compound; case; theory; remark; E_removal (easiest site found, any ligands from the surface) [eV]
initially clean α-Al2O3(1-102) after 1:2 replacement of oxygen by bromine (4.1 O nm⁻² replaced); removal of one surface atom as AlBr3(g), 1.22 nm² cell; rev-vdW-DF2//r2SCAN+rVV10; "not checked against measurements; a rebuilt layer, which a real surface needn't reach; an upper bound"; 2.92
initially clean Si(100)-p(2×2) with buckled dimers after adsorption of 0.8 S atoms per nm²; removal of one surface atom as SiS(g), 1.18 nm² cell; rev-vdW-DF2//r2SCAN+rVV10; "not checked against measurements; an upper bound"; 4.20
Ge(111), with one H on each top Ge atom, after adsorbing 7.2 O per nm²; removal of one surface atom as GeO(g), 1.25 nm² cell; HSE06//r2SCAN+rVV10; "not checked against measurements; an upper bound"; 3.97
4H-SiC(000-1), with one H on each top C atom, after replacing 9.2 H per nm² by F; removal of one surface atom as CF4(g), 0.98 nm² cell; rev-vdW-DF2//r2SCAN+rVV10; "not checked against measurements; a rebuilt layer, which a real surface needn't reach; an upper bound; on the hexagonally stacked one of this polytype's two terraces; this coverage is unstable against its neighbours, or a lower structure was missed"; 13.32